Calculations on Ag1 In1 Sn1 (space group Cm) with PET-OMat-S (machine-learned potential) yield a volume per atom of 25.6 Å³ per atom.
Calculations on Au4 P4 Pb1 Si1 (space group Amm2) with PBE (remark: doubtful: it includes the strain energy of another functional's geometry) yield an E_f of -0.01 eV/atom.